We ran RPA@r2SCAN on Si2Se2SO (C2) and found that its ΔH$_{mix}$ relative to Si$_2$S$_3$O (C2) and Si$_2$Se$_3$O (C2) is 0.134 meV atom⁻¹.